TaRuN (space group #129) | PET-MAD-S 1.6 (machine-learned potential) (remark: without LO-TO splitting) | top zone-centre optical mode: 670 cm-1
TiVWN3 (space group Amm2) | PET-MAD-S 1.6 (machine-learned potential) (remark: without LO-TO splitting) | top zone-centre optical mode: 631 cm-1
WAlN2 (space group #156) | DFT-PBEsol (remark: without LO-TO splitting) | top zone-centre optical mode: 771 cm-1
Fe2CoPd (space group #123) | PET-OMat-S (machine-learned potential) (remark: without LO-TO splitting) | top zone-centre optical mode: 244 cm-1
TiTa2Si6 (space group #21) | DFT-PBE (remark: without LO-TO splitting) | top zone-centre optical mode: 406 cm-1
Ru2GeSi (space group #4) | DFT-PBE (remark: without LO-TO splitting) | top zone-centre optical mode: 419 cm-1
WRuN (space group P4/nmm) | PET-OMat-S (machine-learned potential) (remark: without LO-TO splitting) | top zone-centre optical mode: 681 cm-1
Zr2SnSiO8 (space group I-4m2) | rigid-ion Morse (force field) (remark: without LO-TO splitting) | top zone-centre optical mode: 1026 cm-1
In2GaAl2Sb5 (space group #160) | PET-MAD-S 1.6 (machine-learned potential) (remark: without LO-TO splitting) | top zone-centre optical mode: 317 cm-1
AgCuNiSn (space group #216) | DFT-PBE (remark: without LO-TO splitting) | top zone-centre optical mode: 173 cm-1
Li2CdSiGe2 (space group R3m) | PET-OMat-S (machine-learned potential) (remark: without LO-TO splitting) | top zone-centre optical mode: 341 cm-1
TaW3 (space group R-3m) | DFT-PBE (remark: without LO-TO splitting) | top zone-centre optical mode: 210 cm-1
AgCuAl (space group P3m1) | EAM (force field) (remark: without LO-TO splitting) | top zone-centre optical mode: 260 cm-1
In3NPAs (space group Cm) | DFT-PBE (remark: without LO-TO splitting) | top zone-centre optical mode: 476 cm-1
Bi2Sb2SeTe5 (space group #6) | PET-OMat-S+D3(BJ) (machine-learned potential) (remark: without LO-TO splitting) | top zone-centre optical mode: 159 cm-1
Cd2HgZn2S5 (space group #160) | MACE-MPA-0 (machine-learned potential) (remark: without LO-TO splitting) | top zone-centre optical mode: 306 cm-1
SnSi2CGe2 (space group #156) | PET-MAD-S 1.6 (machine-learned potential) (remark: without LO-TO splitting) | top zone-centre optical mode: 742 cm-1
Ti4CN3 (space group #123) | PET-OMat-S (machine-learned potential) (remark: without LO-TO splitting) | top zone-centre optical mode: 626 cm-1
NbSnS4 (space group #10) | PBE+D3(BJ) (remark: without LO-TO splitting) | top zone-centre optical mode: 330 cm-1
HfWCN (space group #156) | DFT-PBEsol (remark: without LO-TO splitting) | top zone-centre optical mode: 727 cm-1
TaNb (space group #11) | PET-OMAD-S (machine-learned potential) (remark: without LO-TO splitting) | top zone-centre optical mode: 184 cm-1
Ti2PtNiSi2 (space group #26) | PET-OMat-S+D3(BJ) (machine-learned potential) (remark: without LO-TO splitting) | top zone-centre optical mode: 436 cm-1
AuCu3Sn4 (space group P-3m1) | DFT-PBEsol (remark: without LO-TO splitting) | top zone-centre optical mode: 231 cm-1
InGaS3 (space group #9) | DFT-PBEsol (remark: without LO-TO splitting) | top zone-centre optical mode: 393 cm-1